DFT results

| formula | symmetry | system | method | remark | result |
|---|---|---|---|---|---|
| ordered Cu₂HgSi₀.₅Ge₀.₅S₂Se₂ | P1 | (010) biaxial strain, ε_∥ = -2.4%, ε_⊥ = 0 | hybrid DFT (HSE06) | doubtful: two programs disagree under PBEsol | strain energy per atom 13.57 meV atom⁻¹ |
| Au₂InBi₂ | P2₁/m | ε_biax = +0.8% in the (100) plane | DFT-PBEsol | - | strain energy per atom 0.889 meV atom⁻¹; average of the two in-plane principal stresses (tension taken as positive) 0.719 GPa |
| Y₂Si₂O₇ | Fd3̄m | -1% uniaxial deformation along [110] | DFT-PBEsol | - | strain energy per atom 1.159 meV atom⁻¹; tension-positive uniaxial stress -3.595 GPa |
| SeO2 | Pmc21 | +2% biaxial strain in the (010) plane | CHGNet 0.3.0+D3(BJ) (machine-learned potential) | doubtful: it relaxed to a cell whose proportions differ from the given one's by over 8% | strain energy per atom 2.293 meV atom⁻¹; average of the two in-plane principal stresses (tension taken as positive) 1.046 GPa |